Simulation summary

Compound  Symmetry  System  Theory  Calculated minimum direct band gap [eV]
InSiTe$_3$  P-31m  (0001) biaxial strain, ε = +0.5%  vdW-DF-C09  0.706